Task: estimate the PBE+D3(BJ) result for the vanadium tin sulfide VSnS₄ in #156 (in the VSnSe₄ lattice).
Answer: magnetic moment per atom 0.17 μB per atom

Q: What does DFT (PBE) give for ordered NbAs₀.₂₅P₀.₇₅ in #5 (-2% uniaxial strain parallel to [010])?
A: The maximum distance from Nb to its first-shell neighbors is 2.588 Å and the average transverse strain is 0.515 %.